r2SCAN with HSE06 band edges gives a N-for-Se substitution in kesterite CZTSe an acceptor level (0/−1) above E<sub>v</sub> of 0.03 eV and an acceptor level (0/−1) below E<sub>c</sub> of 0.75 eV. DD-RSH-CAM gives a La-for-Ca substitution in orthorhombic B<sub>2</sub>CaLi<sub>4</sub>O<sub>6</sub> in Pnnm (remark: further charges may be stable) a transition level (+1/−1) above E<sub>v</sub> of 7.83 eV and a transition level (+1/−1) below E<sub>c</sub> of 1.45 eV. DFT (r2SCAN) gives the orthorhombic O<sub>4</sub>RuTi(110) surface in Cmmm (outermost layer O, subsurface Ti and, on the other side, outermost layer O, subsurface Ru) an averaged surface energy E<sub>surf</sub> of 1.28 J/m2 and an azimuthally averaged mean surface stress (tensile > 0) of 1.0 N/m. r2SCAN with HSE06 band edges predicts that an Al-for-Be substitution in tetragonal BeSe<sub>4</sub>Zn<sub>3</sub> in I-42m (growth conditions giving the lowest defect formation energy) has a formation energy (charge +1, Fermi level at VBM) of -1.57 eV, a formation energy (charge 0, Fermi level at VBM) of 1.38 eV and a formation energy (charge -1, Fermi level at VBM) of 4.66 eV. DFT (r2SCAN) predicts that the FeB-type CuLa(001) surface (outermost layer CuLa, subsurface CuLa) has a tensile surface stress τ averaged over in-plane directions of 0.7 N/m. r2SCAN+rVV10 gives orthorhombic BrClS<sub>2</sub>Sc<sub>2</sub> in Pmm2 a layer exfoliation energy of 14.0 meV/Å^2, an energy of exfoliation of 44 meV atom⁻¹, a vacuum level difference between the two sides of the monolayer of 0.05 eV and a layer height h from lowest to highest nucleus of 5.66 Å. r2SCAN+rVV10 with HSE06 band edges gives an As vacancy in orthorhombic AsCdPSn in I2<sub>1</sub>2<sub>1</sub>2<sub>1</sub> (growth conditions giving the lowest defect formation energy) a formation energy ΔE<sub>f</sub> with the Fermi level at the center of the bandgap of 1.40 eV. r2SCAN+rVV10 with HSE06 band edges gives interstitial H in Rb4Th2(P2Se6)3 in P-1 (in the growth that favours it most) a formation energy ΔE<sub>f</sub> with the Fermi level at the center of the bandgap of 1.56 eV. DFT (r2SCAN) predicts that hexagonal Nb<sub>3</sub>S<sub>6</sub>Ti in P6<sub>3</sub>22 has a volume per atom of 18.2 A^3/atom. r2SCAN+rVV10 predicts that the tetragonal BiLa<sub>2</sub>Pd<sub>2</sub>(100) surface in P4/mbm (outermost layer half a layer of Bi, subsurface Pd) has an outward relaxation of surface Bi atoms relative to the slab center of -0.27 Å. hybrid DFT (HSE06) predicts that S on N's site in Zn(NH3)CO3 in Pna21 has a transition level (+1/−1) above E<sub>v</sub> of 3.24 eV and a transition level (+1/−1) below E<sub>c</sub> of 2.56 eV. r2SCAN+U predicts that CaCrF5 in C2/c has an E<sub>form</sub> of -3.56 eV per atom.